First-principles data

According to r²SCAN, La$_{5}$Ga$_{2}$O$_{2}$ in Ima2 has a density of 5.95 g/cm³, an energy above the convex hull of competing phases of 56 meV atom⁻¹, a cohesive energy of 5.09 eV per atom and a DOS at the Fermi level of 0.57 per eV per atom.
At the r²SCAN level, Cs$_{3}$OI in Pm$\bar{3}$m shows a density of 4.45 g/cm³, an energy above the convex hull of competing phases of 72 meV atom⁻¹ and a cohesive energy of 2.61 eV per atom.
According to r2SCAN+rVV10, Sn$_{4}$As$_{2}$Se in P4/nmm has a density of 6.58 g/cm³, a cohesive energy of 3.39 eV per atom and a DOS at the Fermi level of 0.326 per eV per atom.
According to r2SCAN+U, V4Si4O13 in P-1 has a density of 3.68 g/cm³ and an energy above the convex hull of competing phases of 78 meV atom⁻¹.
According to r²SCAN, Mo$_{2}$Rh$_{15}$Pd in P$\bar{6}$m2 has a density of 12.19 g/cm³, a cohesive energy of 5.48 eV per atom and a DOS at the Fermi level of 1.235 per eV per atom.
According to r²SCAN, MgPdC in P3 has a density of 6.32 g/cm³, an energy above the convex hull of competing phases of 187 meV atom⁻¹, a cohesive energy of 4.77 eV per atom and a DOS at the Fermi level of 0.27 per eV per atom.
According to r2SCAN+rVV10, Zr3O5Se in Pmmn has a density of 6.14 g/cm³, an energy above the convex hull of competing phases of 34 meV atom⁻¹ and a cohesive energy of 7.27 eV per atom.
At the r2SCAN+rVV10 level, HgSnSe in Cmme shows a density of 8.30 g/cm³, an energy above the convex hull of competing phases of 43 meV atom⁻¹, a cohesive energy of 2.58 eV per atom and a DOS at the Fermi level of 0.13 per eV per atom.
At the r²SCAN level, Ag3ZnO2 in Pc shows a density of 8.16 g/cm³, an energy above the convex hull of competing phases of 48 meV atom⁻¹, a cohesive energy of 3.21 eV per atom and a DOS at the Fermi level of 0.07 per eV per atom.
At the r2SCAN+U level, SrNiHf2O6 in Cmcm shows a density of 7.77 g/cm³ and an energy above the convex hull of competing phases of 91 meV atom⁻¹.
At the r²SCAN level, Mn$_{3}$Cu$_{4}$Si in C2 shows a density of 7.37 g/cm³, a cohesive energy of 3.75 eV per atom and a DOS at the Fermi level of 0.652 per eV per atom.
At the rev-vdW-DF2 level, elemental sulfur in R$\bar{3}$m shows a density of 2.23 g/cm³ and an energy above the convex hull of competing phases of 48 meV atom⁻¹. Measurements on S (octahedral (orthorhombic), Fddd) find a density of 2.07 g/cm³ (273 K).